| Formula | Case | Functional | Remark | log₁₀ of the reaction probability per gas-surface collision at 300 °C, without blocking by the layer |
|---|---|---|---|---|
| N2H4* → 2 NH2* step on Mo(321) bearing an adlayer of 12.6 NH/nm² | slab cell with a surface area of 1.11 nm² | harmonic transition-state theory on RPBE//rev-vdW-DF2 | the barrier may be too high, as the path starts above the reactants' lowest state; any barrier to entering the layer is left out | -6.9 |
| cleavage of HCOOH* into COOH* and H* on the (111) face of rhodium predosed with 2.5 Me-amd per square nanometre | 1.57 nm² cell, Me-amd: N,N'-dimethylacetamidinate | harmonic transition-state theory on RPBE//rev-vdW-DF2 | the barrier may be too high, as the path starts above the reactants' lowest state; any barrier to entering the layer is left out | -10.2 |
| reaction Ru(tmm)(CO)3* → Ru(CH2C(CH)CH2)(CO)3* + H* on Ru(10-15) precovered with 8.9 O per nm² | 1.69 nm² cell, tmm: trimethylenemethane | harmonic transition-state theory on optB88-vdW//rev-vdW-DF2 | the same calculation in rev-vdW-DF2 missed its lab check on clean surfaces' barriers; the layer has a lower arrangement that the search missed; the layer rearranges into a higher form than its reference, and a lower one may exist; the search may have missed a lower arrangement of the layer; the barrier may be too low, as DFT didn't follow the whole path; may be too fast, as any rise to the separated fragments isn't counted | 0.0 |